G0W0 from HSE06 run on chromium molybdenum oxide CrMoO4 [I41md, no. 109], start: HSE06 finished: bandgap from single-shot GW on top of HSE06 = 1.76 eV, smallest direct QP gap between same-spin bands from one-shot GW on HSE06 = 2.07 eV, CBM exchange splitting (G0W0, HSE06 starting point) = 0.32 eV, VBM exchange splitting ΔE_ex (G₀W₀/HSE06) = 1.63 eV
G0W0 from HSE06 run on lithium manganese iron oxide LiMnFe2O4 [P1, no. 1], start: HSE06 finished: bandgap from single-shot GW on top of HSE06 = 1.09 eV, smallest direct QP gap between same-spin bands from one-shot GW on HSE06 = 1.11 eV, CBM exchange splitting (G0W0, HSE06 starting point) = 1.84 eV, VBM exchange splitting ΔE_ex (G₀W₀/HSE06) = 1.98 eV
G0W0 from HSE06 run on silver chromium fluoride AgCrF3 [C2/c, no. 15], start: HSE06 finished: bandgap from single-shot GW on top of HSE06 = 2.19 eV, smallest direct QP gap between same-spin bands from one-shot GW on HSE06 = 2.34 eV, CBM exchange splitting (G0W0, HSE06 starting point) = 0.00 eV, VBM exchange splitting ΔE_ex (G₀W₀/HSE06) = 0.00 eV
G0W0 from HSE06 run on Ni6SiO8 [Fm-3m, no. 225], start: HSE06 finished: bandgap from single-shot GW on top of HSE06 = 5.62 eV, smallest direct QP gap between same-spin bands from one-shot GW on HSE06 = 5.78 eV, CBM exchange splitting (G0W0, HSE06 starting point) = 0.00 eV, VBM exchange splitting ΔE_ex (G₀W₀/HSE06) = 0.00 eV
G0W0 from HSE06 run on cadmium nickel oxide CdNiO2 [R-3m, no. 166], start: HSE06 finished: bandgap from single-shot GW on top of HSE06 = 2.46 eV, smallest direct QP gap between same-spin bands from one-shot GW on HSE06 = 2.50 eV, CBM exchange splitting (G0W0, HSE06 starting point) = 0.00 eV, VBM exchange splitting ΔE_ex (G₀W₀/HSE06) = 0.00 eV